langasite-type Ba<sub>3</sub>Ga<sub>3</sub>NbSi<sub>2</sub>O<sub>14</sub>, interstitial Cu by the study of a defect (r²SCAN, against HSE06's band edges) => defect formation energy E<sub>f</sub> (E<sub>F</sub> at midgap, most favorable chemical potentials) 1.89 eV, formation energy of interstitial Cu at mid-gap, referenced to elemental Cu 1.89 eV
tetragonal Hf<sub>3</sub>ZrO<sub>8</sub> (No. 121) by r²SCAN (on a learned potential's structures, which DFT didn't relax again where its forces were small, with any size correction from that potential's own relaxations) (remark: here with no correction for the supercell's size) => hydrogen interstitial migration energy for three-dimensional diffusion 0.441 eV
monoclinic FeAsO4 (P21/c) by r²SCAN+U => total magnetic moment per atom 0.00 Bohr magnetons per atom
MAX-phase Cr<sub>2</sub>AlC (0001) surface by r2SCAN => adsorption energy of the undissociated H<sub>2</sub>O molecule with the r²SCAN meta-GGA -0.94 eV